First-principles data

When the post-reactive complex for MoCl₄ + Zn(C₂H₅)₂ → Mo(C₂H₅)Cl₃ + Zn(C₂H₅)Cl (ligand exchange, gas phase) (triplet electronic state) is calculated with ωB97X-D3(BJ), the molybdenum–chlorine distance for the bond that the reaction cleaves is 2.52 angstrom, the Mo-Cl MBO (bond broken on reaction) is 0.56, the zinc–carbon distance for the bond that the reaction cleaves is 4.63 angstrom, the Zn-C MBO (bond broken on reaction) is 0.00, the r(Mo–C) for the bond made in the reaction is 2.07 angstrom and the MBO of the Mo–C bond that forms in the reaction is 1.07.
When the TS for gas-phase protolytic ligand exchange between MoCl₄ and (CH₃)₃CNH₂ forming Mo((CH₃)₃CNH)Cl₃ with release of HCl (reaction path with spin multiplicity 3) is calculated with ωB97X-D3(BJ), the length of the Mo-Cl bond being cleaved is 2.80 angstrom, the Mayer bond index of the breaking Mo···Cl bond is 0.39, the length of the H-N bond being cleaved is 1.66 angstrom, the Mayer bond index of the breaking H···N bond is 0.12, the bond-forming Mo···N distance is 1.96 angstrom and the Mayer bond index for the forming Mo-N bond is 0.93.
We ran ωB97X-D3(BJ) on the [MoCl₅···cyclo-(OSiH₂OSiH₂OSiH₂OSiH₂)]‡ transition state on the gas-phase pathway to Mo(OSiH₂OSiH₂OSiH₂OSiH₂Cl)Cl₄ (doublet path; second reactant: a molecular model of a siloxane ring of four Si; surface modeled: silica) and found that its length of the Mo-Cl bond being cleaved is 2.49 angstrom, its Mayer bond index of the breaking Mo···Cl bond is 0.60, its length of the Si-O bond being cleaved is 1.96 angstrom, its Mayer bond index of the breaking Si···O bond is 0.50, its bond-forming Mo···O distance is 1.97 angstrom and its Mayer bond index for the forming Mo-O bond is 0.57.
We ran ωB97X-D3(BJ) on the gas-phase formation of MoClI₃ and AlCl₂I from MoI₄ and AlCl₃ via ligand exchange and found that its new Mo–Cl bond length in the first product is 2.22 angstrom, its MBO(Mo–Cl) for the new bond in the first product is 1.13 and its first product's Hirshfeld charge on molybdenum is 0.41 e.
We ran ωB97X-D3(BJ) on the [MoCl₅···cyclo-(OSiH₂OSiH₂)]‡ transition state on the gas-phase pathway to Mo(OSiH₂OSiH₂Cl)Cl₄ (doublet path; second reactant: a molecular model of a siloxane ring of two Si; surface modeled: silica) and found that its length of the Mo-Cl bond being cleaved is 2.51 angstrom, its Mayer bond index of the breaking Mo···Cl bond is 0.61, its length of the Si-O bond being cleaved is 1.93 angstrom, its Mayer bond index of the breaking Si···O bond is 0.52, its bond-forming Mo···O distance is 1.97 angstrom and its Mayer bond index for the forming Mo-O bond is 0.54.
We ran ωB97X-D3(BJ) on gaseous MoClI⁻ (sextet, anion of: chloroiodomolybdenum) and found that its r(Mo-Cl) is 2.424 angstrom, its r(Mo-I) is 2.728 angstrom and its chlorine–molybdenum–iodine angle is 180 degrees.
We ran ωB97X-D3(BJ) on the product-side complex along the gas-phase abstraction path from MoCl₅ + SiCl₃ to MoCl₄ + SiCl₄ (triplet electronic state) and found that its molybdenum–chlorine distance for the bond that the reaction cleaves is 2.82 angstrom, its Mo-Cl MBO (bond broken on reaction) is 0.27, its r(Si–Cl) for the bond made in the reaction is 2.06 angstrom and its MBO of the Si–Cl bond that forms in the reaction is 1.07.
When the activated complex in the gas-phase conversion of MoCl₅ and Si(OCH₃)(OSiH₃)₃ into Mo(OSi(OSiH₃)₃)Cl₄ and CH₃Cl (doublet path; second reactant: a molecular model of a methoxy group; surface modeled: silica) is calculated with ωB97X-D3(BJ), the length of the Mo-Cl bond being cleaved is 2.46 angstrom, the Mayer bond index of the breaking Mo···Cl bond is 0.72, the length of the C-O bond being cleaved is 2.17 angstrom, the Mayer bond index of the breaking C···O bond is 0.21, the bond-forming Mo···O distance is 1.91 angstrom and the Mayer bond index for the forming Mo-O bond is 0.70.
When the reactant complex of the gas-phase ligand exchange MoOCl3 + SiH3N(CH3)2 → MoO(N(CH3)2)Cl2 + SiH3Cl (doublet spin state) is calculated with ωB97X-D3(BJ), the molybdenum–chlorine distance for the bond that the reaction cleaves is 2.31 angstrom, the Mo-Cl MBO (bond broken on reaction) is 0.93, the silicon–nitrogen distance for the bond that the reaction cleaves is 1.81 angstrom, the Si-N MBO (bond broken on reaction) is 0.80, the r(Mo–N) for the bond made in the reaction is 2.26 angstrom and the MBO of the Mo–N bond that forms in the reaction is 0.42.
When the abstraction MoOCl₄(g) + SiCl₃(g) → MoOCl₃(g) + SiCl₄(g) is calculated with ωB97X-D3(BJ), the d(Mo-Cl) for the reacting bond of reactant 1 is 2.27 angstrom, the Mayer bond index for the Mo-Cl bond that reacts in the first reactant is 1.09 and the Mo partial charge in the first reactant (Hirshfeld scheme) is 0.82 e.
We ran ωB97X-D3(BJ) on the gas-phase formation of MoO(CH₃)Cl₃ and Al(CH₃)₂Cl from MoOCl₄ and Al(CH₃)₃ via ligand exchange and found that its d(Mo-Cl) for the reacting bond of reactant 1 is 2.27 angstrom, its Mayer bond index for the Mo-Cl bond that reacts in the first reactant is 1.09, its Mo partial charge in the first reactant (Hirshfeld scheme) is 0.82 e, its length of the reacting Al–C bond in the second reactant is 1.96 angstrom, its Mayer's bond order for the reacting aluminum-carbon bond in the second-listed reactant is 1.05 and its q(Al) (Hirshfeld, second reactant) is 0.59 e.
We ran ωB97X-D3(BJ) on the transition state of the gas-phase reaction MoOCl4 + Si(NH2)(OSiH3)3 → MoO(NHSi(OSiH3)3)Cl3 + HCl (singlet path; second reactant: a molecular model of an amino group on oxide; surface modeled: silicon oxynitride) and found that its length of the Mo-Cl bond being cleaved is 2.97 angstrom, its Mayer bond index of the breaking Mo···Cl bond is 0.37, its length of the H-N bond being cleaved is 1.46 angstrom, its Mayer bond index of the breaking H···N bond is 0.20, its bond-forming Mo···N distance is 2.06 angstrom and its Mayer bond index for the forming Mo-N bond is 0.76.
We ran ωB97X-D3(BJ) on MoO₂Cl₂ + SiCl₂ → MoO₂(SiCl₃)Cl (insertion, gas phase) and found that its d(Mo-Cl) for the reacting bond of reactant 1 is 2.24 angstrom, its Mayer bond index for the Mo-Cl bond that reacts in the first reactant is 1.00 and its Mo partial charge in the first reactant (Hirshfeld scheme) is 0.89 e.
We ran ωB97X-D3(BJ) on an intermediate of the gas-phase ligand exchange MoCl5 + BH3 → MoHCl4 + BH2Cl (doublet, with both the old and the new bonds) and found that its molybdenum–chlorine distance for the bond that the reaction cleaves is 2.52 angstrom, its Mo-Cl MBO (bond broken on reaction) is 0.55, its boron–hydrogen distance for the bond that the reaction cleaves is 1.34 angstrom, its B-H MBO (bond broken on reaction) is 0.43, its r(Mo–H) for the bond made in the reaction is 1.80 angstrom and its MBO of the Mo–H bond that forms in the reaction is 0.50.
We ran ωB97X-D3(BJ) on the gas-phase reaction MoO2Cl2 + C6H5OH → MoO2(OC6H5)Cl + HCl (second reactant: a molecular model of a phenolic hydroxyl; surface modeled: an oxidised carbon mask, or a resist) and found that its d(Mo-Cl) for the reacting bond of reactant 1 is 2.24 angstrom, its Mayer bond index for the Mo-Cl bond that reacts in the first reactant is 1.00, its Mo partial charge in the first reactant (Hirshfeld scheme) is 0.89 e, its length of the reacting H–O bond in the second reactant is 0.96 angstrom and its Mayer's bond order for the reacting hydrogen-oxygen bond in the second-listed reactant is 0.96.
We ran ωB97X-D3(BJ) on gaseous MoCl(PMe3)⁺ (quintet, cation of: chloro(trimethylphosphine)molybdenum) and found that its r(Mo-Cl) is 2.241 angstrom, its r(Mo-P) is 2.450 angstrom and its chlorine–molybdenum–phosphorus angle is 94 degrees.
We ran ωB97X-D3(BJ) on gaseous MoCl2(CO)2 (name: dicarbonyldichloromolybdenum) and found that its Mo–Cl interatomic distance (central atom to ligand) is 2.280 angstrom, its Mo–C interatomic distance (central atom to ligand) is 1.958 angstrom, its C-Mo-C bond angle is 87 degrees, its carbon–molybdenum–chlorine angle is 105 degrees and its Cl-Mo-Cl bond angle is 138 degrees.
We ran ωB97X-D3(BJ) on the gas-phase formation of MoHCl₄ and BH₂Cl from MoCl₅ and BH₃ via ligand exchange and found that its d(Mo-Cl) for the reacting bond of reactant 1 is 2.28 angstrom, its Mayer bond index for the Mo-Cl bond that reacts in the first reactant is 1.13, its Mo partial charge in the first reactant (Hirshfeld scheme) is 0.65 e, its length of the reacting B–H bond in the second reactant is 1.20 angstrom, its Mayer's bond order for the reacting boron-hydrogen bond in the second-listed reactant is 0.98 and its q(B) (Hirshfeld, second reactant) is 0.18 e.
We ran ωB97X-D3(BJ) on the gas-phase reaction MoOCl4 + Si(OH)(OSiH3)3 → MoO(OSi(OSiH3)3)Cl3 + HCl (second reactant: a molecular model of a lone silanol; surface modeled: silica) and found that its d(Mo-Cl) for the reacting bond of reactant 1 is 2.27 angstrom, its Mayer bond index for the Mo-Cl bond that reacts in the first reactant is 1.09, its Mo partial charge in the first reactant (Hirshfeld scheme) is 0.82 e, its length of the reacting H–O bond in the second reactant is 0.96 angstrom and its Mayer's bond order for the reacting hydrogen-oxygen bond in the second-listed reactant is 0.93.
When the transition state of the gas-phase protolysis MoOCl4 + HN(CH3)2 → MoO(N(CH3)2)Cl3 + HCl (singlet path) is calculated with ωB97X-D3(BJ), the length of the Mo-Cl bond being cleaved is 2.90 angstrom, the Mayer bond index of the breaking Mo···Cl bond is 0.41, the length of the H-N bond being cleaved is 1.43 angstrom, the Mayer bond index of the breaking H···N bond is 0.23, the bond-forming Mo···N distance is 2.05 angstrom and the Mayer bond index for the forming Mo-N bond is 0.80.
We ran ωB97X-D3(BJ) on the gas-phase reaction MoOCl4 + SiH(OSiH3)3 → MoO(Si(OSiH3)3)Cl3 + HCl (second reactant: a molecular model of a hydride; surface modeled: silica) and found that its d(Mo-Cl) for the reacting bond of reactant 1 is 2.27 angstrom, its Mayer bond index for the Mo-Cl bond that reacts in the first reactant is 1.09, its Mo partial charge in the first reactant (Hirshfeld scheme) is 0.82 e, its length of the reacting H–Si bond in the second reactant is 1.47 angstrom and its Mayer's bond order for the reacting hydrogen-silicon bond in the second-listed reactant is 0.97.
When the ligand-exchange reaction MoCl₄ + Al(N(CH₃)₂)3 → Mo(N(CH₃)₂)Cl₃ + Al(N(CH₃)₂)2Cl in the gas phase is calculated with ωB97X-D3(BJ), the d(Mo-Cl) for the reacting bond of reactant 1 is 2.22 angstrom, the Mayer bond index for the Mo-Cl bond that reacts in the first reactant is 1.12, the Mo partial charge in the first reactant (Hirshfeld scheme) is 0.61 e, the length of the reacting Al–N bond in the second reactant is 1.78 angstrom, the Mayer's bond order for the reacting aluminum-nitrogen bond in the second-listed reactant is 1.11 and the q(Al) (Hirshfeld, second reactant) is 0.58 e.
We ran ωB97X-D3(BJ) on the TS for gas-phase protolytic ligand exchange between MoCl₅ and CH₃CH(CH₃)OH forming Mo(CH₃CH(CH₃)O)Cl₄ with release of HCl (on the doublet surface) and found that its length of the Mo-Cl bond being cleaved is 2.63 angstrom, its Mayer bond index of the breaking Mo···Cl bond is 0.57, its length of the H-O bond being cleaved is 1.31 angstrom, its Mayer bond index of the breaking H···O bond is 0.28, its bond-forming Mo···O distance is 1.94 angstrom and its Mayer bond index for the forming Mo-O bond is 0.77.
When the gas-phase reaction MoCl5 + Si(NH2)4 → Mo(NHSi(NH2)3)Cl4 + HCl (second reactant: a molecular model of an amino group; surface modeled: silicon nitride) is calculated with ωB97X-D3(BJ), the d(Mo-Cl) for the reacting bond of reactant 1 is 2.28 angstrom, the Mayer bond index for the Mo-Cl bond that reacts in the first reactant is 1.13, the Mo partial charge in the first reactant (Hirshfeld scheme) is 0.65 e, the length of the reacting H–N bond in the second reactant is 1.01 angstrom and the Mayer's bond order for the reacting hydrogen-nitrogen bond in the second-listed reactant is 0.95.